First-principles data

formula	space group	theory	mean atomic volume [A^3/atom]
Ru<sub>3</sub>RhAl<sub>4</sub>	Fmmm	BEEF-vdW	13.6
CsI<sub>2</sub>Br	Pnma	HSE06	47.6
CoIrPd<sub>6</sub>Zn<sub>8</sub>	I4/mmm	SOGGA	13.2
Au<sub>12</sub>In<sub>3</sub>Sb	Fmm2	r2SCAN	18.7
La<sub>3</sub>RhPt<sub>2</sub>In<sub>3</sub>	P-62m	PBEsol	23.0
NaLiC<sub>2</sub>N<sub>2</sub>	Pmc2<sub>1</sub>	PBEsol	21.4
ordered BeSn₀.₅Si₀.₅SbAs	P1	r2SCAN	23.4
Ta2WCo12	I4/m	PET-OMat-S (machine-learned potential)	11.8